Calculated properties

| compound | symmetry | case | theory | remark | substitution energy E_sub [eV] |
|---|---|---|---|---|---|
| TaNb2N3 | R32 | C substituting for N, under -1% of biaxial strain in the (0001) plane, 1 in 12 | r2SCAN | doubtful: it includes the strain energy of another functional's geometry | 1.94 |
| ZrTiSe2Te2 | Pm | selenium-site arsenic (As_Se) (next to 2 Ti and 1 Zr), 1 in 8 | optB88-vdW | doubtful: it includes the strain energy of another functional's geometry | 1.44 |
| Ta4CN | P-3m1 | O substituting for C, 1 in 4 | MACE-MPA-0 (machine-learned potential) | - | -1.36 |
| HfZrN2 | P-3m1 | zirconium-site scandium (Sc_Zr), 1 in 8 | LDA | - | -0.14 |
| WMo3N4 | P-3m1 | molybdenum-site ruthenium (Ru_Mo) (site 2 of 2), 1 in 12 | rev-vdW-DF2 | doubtful: it includes the strain energy of another functional's geometry | 1.95 |
| Sn2GeSiO8 | P2 | Sb substituting for Ge, 1 in 4 | AM05 | doubtful: it includes the strain energy of another functional's geometry | 1.99 |
| TaTiAl8 | P2/m | aluminum-site lead (Pb_Al) (site 1 of 4), 1 in 32 | PBE | - | 1.44 |
| Al3Ir | P63/mmc | aluminum-site molybdenum (Mo_Al), 1 in 36 | revPBE | doubtful: it includes the strain energy of another functional's geometry | -0.10 |
| GaAl2N3 | P3m1 | nitrogen-site carbon (C_N) (site 5 of 6), 1 in 24 | PBE | - | 3.64 |
| W2Mo2S5Se3 | P3m1 | sulfur-site antimony (Sb_S) (site 4 of 5), 1 in 15 | PBE+D3(BJ) | - | 2.75 |
| Mg3ZnO4 | Pm-3m | magnesium-site gallium (Ga_Mg), 1 in 12 | PET-OMat-S+D3(BJ) (machine-learned potential) | - | 4.38 |
| B1 AgBr | - | bromine-site selenium (Se_Br), 1 in 16 | optB88-vdW | doubtful: it includes the strain energy of another functional's geometry | 1.59 |
| InBNSb | R3m | S substituting for N, 1 in 7 | PBE | doubtful: it includes the strain energy of another functional's geometry | 0.09 |
| Ga3AsSb2 | Pm | gallium-site tin (Sn_Ga) (site 3 of 6), 1 in 12 | PBE | doubtful: it includes the strain energy of another functional's geometry | 0.68 |
| Sr2HfRuO6 | C2/m | strontium-site lanthanum (La_Sr), 1 in 8 | PBE | - | -1.33 |
| SiC | P3m1 | carbon-site phosphorus (P_C) (site 4 of 5), 1 in 20 | SevenNet-l3i5 (machine-learned potential) | - | 1.52 |
| LaAlO3 | Imma | aluminum-site tin (Sn_Al), 1 in 8 | PBE+D3(BJ) | doubtful: it includes the strain energy of another functional's geometry | 7.95 |
| CaCl2-type GeO2 | Pnnm | oxygen-site nitrogen (N_O), under -1% of biaxial strain in the (100) plane, 1 in 16 | LDA | doubtful: it includes the strain energy of another functional's geometry | 4.18 |
| W2S3Se | C2/m | tungsten-site iron (Fe_W) (next to 4 S and 2 Se), 1 in 8 | PBE+D3(BJ) | - | 2.42 |
| MgZnSSe | P3m1 | selenium-site chlorine (Cl_Se), 1 in 9 | MACE-MPA-0+D3(BJ) (machine-learned potential) | - | -0.27 |
| LaYGeO5 | Pc | oxygen-site arsenic (As_O) (site 4 of 10), 1 in 20 | PBE | - | 5.48 |
| LaBi2 | Cmce | Zr substituting for La, 1 in 8 | rev-vdW-DF2 | - | 1.95 |
| MoSeTe | P-6m2 | tellurium-site bismuth (Bi_Te), 1 in 8 | LDA | doubtful: it includes the strain energy of another functional's geometry | 1.30 |
| In2Fe2CSe | P4mm | selenium-site sulfur (S_Se), 1 in 4 | PBEsol | - | -0.39 |
| TaNbO5 | Pm | tantalum-site molybdenum (Mo_Ta), 1 in 4 | PBE | doubtful | 3.60 |
| SnSiC2 | I-42d | Ga substituting for Sn, 1 in 8 | PBE | - | 0.39 |
| MnCoB4 | Pmm2 | cobalt-site aluminum (Al_Co), 1 in 4 | PBE | doubtful: it includes the strain energy of another functional's geometry | 1.66 |
| Sn2S2SeTe | P1 | As substituting for S (site 4 of 4), 1 in 8 | optB88-vdW | doubtful: it includes the strain energy of another functional's geometry | 1.02 |
| Li2CuVS4 | P-42m | Ti substituting for V, 1 in 4 | PET-OMat-S+D3(BJ) (machine-learned potential) | - | -0.44 |
| Zr5Al2C3 | C2/m | W substituting for Zr (site 3 of 3), 1 in 15 | PBEsol | - | 0.88 |
| chalcopyrite ZnSnP2 | I-42d | tin-site indium (In_Sn), 1 in 8 | r2SCAN | - | 0.25 |
| CoCuAl3 | P3m1 | copper-site gold (Au_Cu), 1 in 6 | PBE | doubtful: it includes the strain energy of another functional's geometry | -0.16 |